First-principles data

Crystal, System, Theory, Remark, Result
"one Se atom on suspended h-BN monolayer with a four-atom hole around a removed N and its three neighbours, 6 rim dangling bonds each capped by one H", -, RPBE-D3(0) on r2SCAN+rVV10 geometries, "r2SCAN+rVV10 missed the one such barrier measured; partly strain, at r2SCAN+rVV10's lattice constant", transition-state energy E_TS for penetration (isolated-atom reference) 0.79 eV; TS energy for passing through the layer relative to the pristine-layer adatom 1.20 eV
"one Y atom on free-standing monolayer 1T-HfSe2 with two Se vacancies, one in each face and as close as they can be", -, HSE06+rVV10 on r2SCAN+rVV10 geometries, the same calculation in r2SCAN+rVV10 missed its lab check; may not be converged; the empty opening is metastable, relative energy of the permeation transition state (reference: isolated atom) -3.26 eV; energy at the top of the pass-through path measured from the adatom state on the pristine monolayer 0.88 eV
Re adatom on free-standing 1L 1H-WS₂ with one top-face S atom exchanged for O, -, rev-vdW-DF2 on r2SCAN+rVV10 geometries, the same calculation in r2SCAN+rVV10 missed its lab check, relative energy of the permeation transition state (reference: isolated atom) 0.91 eV; energy at the top of the pass-through path measured from the adatom state on the pristine monolayer 2.26 eV
one Ca atom on free-standing monolayer 1T-PtSe2 with one Pt vacancy, -, HSE06+rVV10 on r2SCAN+rVV10 geometries, the same calculation in r2SCAN+rVV10 missed its lab check; the atom pulls one of the sheet's from its place, relative energy of the permeation transition state (reference: isolated atom) -3.42 eV; energy at the top of the pass-through path measured from the adatom state on the pristine monolayer -0.73 eV
isolated H atom on suspended monolayer h-BN with one B monovacancy, -, r2SCAN+rVV10, "r2SCAN+rVV10 missed the one such barrier measured; the top is no saddle, but the path's highest minimum", transition-state energy E_TS for penetration (isolated-atom reference) -5.06 eV; relative energy at the transition state for passing through the sheet (reference ½ H₂) -2.73 eV; TS energy for passing through the layer relative to the pristine-layer adatom -4.99 eV
one Cl atom on free-standing monolayer h-BN with a single N vacancy, "the relaxed defect's two sides differ, and one is called the upper", HSE06-D3(BJ) on r2SCAN+rVV10 geometries, "r2SCAN+rVV10 missed the one such barrier measured; partly strain, at r2SCAN+rVV10's lattice constant", transition-state energy E_TS for penetration (isolated-atom reference) 0.61 eV; relative energy at the transition state for passing through the sheet (reference ½ Cl₂) 1.93 eV; TS energy for passing through the layer relative to the pristine-layer adatom 1.11 eV
free-standing 1H-WS₂ monolayer with one top-face S monovacancy and a single F atom on the sheet, -, HSE06-D3(BJ) on r2SCAN+rVV10 geometries, "r2SCAN+rVV10 missed the one such barrier measured; bonds of the sheet break open; partly strain, at r2SCAN+rVV10's lattice constant", transition-state energy E_TS for penetration (isolated-atom reference) 2.48 eV; relative energy at the transition state for passing through the sheet (reference ½ F₂) 3.24 eV; TS energy for passing through the layer relative to the pristine-layer adatom 3.52 eV
one zirconium atom on an unsupported 1H-MoSe₂ monolayer with two neighbouring columns of selenium removed, -, HSE06+rVV10 on r2SCAN+rVV10 geometries, the same calculation in r2SCAN+rVV10 missed its lab check, relative energy of the permeation transition state (reference: isolated atom) -6.54 eV; energy at the top of the pass-through path measured from the adatom state on the pristine monolayer -3.96 eV
"Ga adatom on a free-standing 1T-ZrS₂ monolayer with a nearest-neighbour S divacancy across the layer, one vacancy in the top and one in the bottom face", -, rev-vdW-DF2 on r2SCAN+rVV10 geometries, the same calculation in r2SCAN+rVV10 missed its lab check; may not be converged; the empty opening is metastable, relative energy of the permeation transition state (reference: isolated atom) -1.67 eV; energy at the top of the pass-through path measured from the adatom state on the pristine monolayer 0.86 eV